| compound | space group | system | method | remark | result |
|---|---|---|---|---|---|
| S1 Sb4 Sc5 | I4/m | - | WC | - | heat of formation -1.19 eV per atom |
| Ga1 Hf2 Ni4 Zn1 | P-3m1 | uniaxial strain ∥ [1-100]: +0.8% | mBEEF | - | electronic DOS in a window of about ±0.2 eV centered on the Fermi energy 0.615 states/eV per atom |
| Be1 Ge1 Li1 Na1 Se4 | I-4 | - | SCAN0 | - | calculated band gap E_g 3.95 eV |
| Au1 Bi1 In1 Ni3 | P-6m2 | with the lattice vectors of Ni3CuInBi | HISS+SOC | - | electronic DOS in a window of about ±0.2 eV centered on the Fermi energy 0.289 states/eV per atom |
| Au3 Hf2 Rh1 | P4mm | - | PET-MAD-S 1.6 (machine-learned potential) | - | bulk elastic modulus 157 GPa |
| Ta4 V5 | I4/mmm | with the lattice vectors of Ta4Nb5 | DFT (r2SCAN) | - | bulk elastic modulus 103 GPa |
| Ga3AlN2As2 | P3m1 | on the lattice of In3AlN2As2 | DFT (r2SCAN) | - | average nearest-neighbor distance ⟨d_NN⟩ 2.213 Å |
| Ga5 Hf1 Mn2 | I4/mmm | antiferromagnetic order between adjacent (100) planes | BEEF-vdW | - | net magnetic moment μ 0.00 μ_B/atom |
| Hg1 Mg6 S2 Te8 Zn3 | Cm | biaxial ε_∥ = -1%, (100) plane | DFT-PBEsol | - | volume 29.3 A^3/atom |
| Mg2 Ni2 Si3 | C2/m | - | DFT (r2SCAN) | - | volume 13.9 A^3/atom |
| Mo1 O6 Y3 | R-3 | - | DFT-PBEsol | doubtful: a missing or small moment may come from starting with too little spin, or none | heat of formation -3.08 eV per atom |
| CuZrF6 | P-1 | - | DFT-PBEsol | - | largest single-site spin moment (m_max) 0.777 μB |